According to r²SCAN, tantalum-site hafnium (Hf_Ta) in tantalum niobium molybdenum phosphide Ta2Nb2MoP5 in P-6m2, No. 187 (1 out of 6) has an energy of substitution of -0.47 eV.